Computed values

orthorhombic PbAg$_2$GeS$_4$ in Ama2 was studied in DFT (r2SCAN), where its electronic part of the relative permittivity at the r²SCAN level equals 7.74.

hexagonal ScRbO$_2$ in P6$_3$/mmc was studied in DFT (r2SCAN), where its electronic part of the relative permittivity at the r²SCAN level equals 3.76.

Within DFT (r2SCAN), tetragonal Ga$_2$Ba$_4$NaB$_8$O$_{18}$Br$_3$ in P4$_2$nm is found to have an electronic part of the relative permittivity at the r²SCAN level of 2.96.

Within DFT (r2SCAN), LiAlTiO4 in P4322 is found to have an electronic part of the relative permittivity at the r²SCAN level of 3.88.

ZrW2O8 in P213 was studied in DFT (r2SCAN), where its electronic part of the relative permittivity at the r²SCAN level equals 3.38.

monoclinic dialuminum triselenide in Cc was studied in DFT (r2SCAN), where its electronic part of the relative permittivity at the r²SCAN level equals 5.40.

KLuZnTe3 in Cmcm was studied in DFT (r2SCAN), where its electronic part of the relative permittivity at the r²SCAN level equals 6.40.

orthorhombic CdLi$_2$GeS$_4$ in Pmn2$_1$ was studied in DFT (r2SCAN), where its electronic part of the relative permittivity at the r²SCAN level equals 4.58.

Within DFT (r2SCAN), cubic carnegieite AlNaSiO$_4$ is found to have an electronic part of the relative permittivity at the r²SCAN level of 2.22.

double perovskite strontium aluminum niobate was studied in DFT (r2SCAN), where its electronic part of the relative permittivity at the r²SCAN level equals 4.24.

monoclinic Zr$_2$Lu$_2$O$_7$ in C2/m was studied in DFT (r2SCAN), where its electronic part of the relative permittivity at the r²SCAN level equals 3.60.

Within DFT (r2SCAN), cubic TiMg$_6$O$_8$ in Fm-3m is found to have an electronic part of the relative permittivity at the r²SCAN level of 3.31.

ScSbTe3 in P21/m was studied in DFT (r2SCAN), where its electronic part of the relative permittivity at the r²SCAN level equals 13.54.

Within DFT (r2SCAN), trigonal SnZrSe$_4$ in P-3m1 is found to have an electronic part of the relative permittivity at the r²SCAN level of 9.64.

rhombohedral boron monoselenide in R-3m was studied in DFT (r2SCAN), where its electronic part of the relative permittivity at the r²SCAN level equals 6.42.

monoclinic TaZrNa$_3$Si$_3$O$_{12}$ in Cc was studied in DFT (r2SCAN), where its electronic part of the relative permittivity at the r²SCAN level equals 3.00.